Calculated properties

| compound | case | theory | remark | result |
|---|---|---|---|---|
| Cu3Ti-type SnCu3 | at the r2SCAN equilibrium geometry, lattice constants ordered a < c < b | LAK | - | mean Fermi velocity 11.1 ×10⁵ m/s |
| Si vacancy close to the SiO2/strained Si0.75Ge0.25(110) interface (in-plane lattice constant of Si) | 4.5 Å deep in Si0.75Ge0.25 from interface 2, site coordinated by 1 Ge and 3 Si | hybrid DFT (HSE06) | one site in one model; one charge is only metastable; a broken-symmetry spin state; this method missed its lab check | transition level above valence band of Si0.75Ge0.25 (+1/0) -0.20 eV; transition level below conduction band of Si0.75Ge0.25 (+1/0) 1.09 eV; transition level above valence band of amorphous SiO2 (+1/0) 3.66 eV; transition level below conduction band of amorphous SiO2 (+1/0) 3.81 eV |